1. 4H-SiC (P63mc), Cd on C's site, 4H polytype, hexagonal (h) C site, neutral, 2 unpaired electrons: DFT (r2SCAN) on-site force constant of Cd along the softest direction 17.1 eV/Å², on-site force constant of Cd along the intermediate principal axis 17.1 eV/Å², Cd self-force constant along the stiffest principal axis 22.7 eV/Å²